Calculated properties

When Ca2 Fe1 Ni3 P4 (space group P-4m2) is calculated with HSE06 (remark: not the ground state; doubtful: the cell isn't fully relaxed), the formation energy per atom is -0.8 eV per atom. We ran PET-OMat-S (machine-learned potential) on In1 Mn2 Ta1 (space group P4/mmm) and found that its formation energy per atom is 0.0 eV per atom. We ran PET-OMAD-S+D3(BJ) (machine-learned potential) on La1 Mg2 Sb3 Zn1 (space group P63/mmc) and found that its formation energy per atom is -0.5 eV per atom. When TaTiW4 (space group C2/m) is calculated with PET-MAD-S 1.6 (machine-learned potential), the formation energy per atom is -0.1 eV per atom. When Ta8Ni3Pt (space group I4122) is calculated with HSE06 (remark: doubtful: it includes the strain energy of another functional's geometry), the formation energy per atom is -0.3 eV per atom. When Ti3TaCo4Al4 (space group Pmm2) is calculated with GGA-PBEsol, the formation energy per atom is -0.3 eV per atom. We ran HSE06 on Sc4GaC2Sb (space group P-6m2) and found that its formation energy per atom is -0.8 eV per atom. When Cr1 Ga1 (space group P4/nmm) is calculated with SCAN+rVV10, the formation energy per atom is 0.1 eV per atom. When Cr1 Pb1 Pt6 (space group P4/mmm) is calculated with optB88-vdW (remark: doubtful: it includes the strain energy of another functional's geometry), the formation energy per atom is -0.1 eV per atom. We ran r²SCAN on Mo1 Nb1 Se4 (space group Pmma) (remark: doubtful: it includes the strain energy of another functional's geometry) and found that its formation energy per atom is -0.9 eV per atom. When Al4BAs5 (space group I-4m2) is calculated with r²SCAN, the formation energy per atom is -0.4 eV per atom. When Al4 Co1 Cu4 Ni1 (space group Cm) is calculated with MS1 (remark: doubtful: it includes the strain energy of another functional's geometry), the formation energy per atom is -0.2 eV per atom. Experimentally, CoAl (CsCl type, Pm-3m) has a formation enthalpy of -26.4 kcal/mol, or -0.572 eV/atom. We ran MS2 on cobalt aluminide (CoAl) (space group R-3m) (remark: doubtful: it includes the strain energy of another functional's geometry) and found that its formation energy per atom is -0.2 eV per atom. We ran r²SCAN on Ag1 I1 O2 Sr2 (space group R-3m) and found that its formation energy per atom is -2.1 eV per atom. We ran r²SCAN on Co1 Pd1 Ru1 (space group P3m1) (remark: doubtful: it includes the strain energy of another functional's geometry) and found that its formation energy per atom is 0.1 eV per atom. When Ga5 Ni1 Pd1 Sr1 (space group Imm2) is calculated with r²SCAN, the formation energy per atom is -0.5 eV per atom.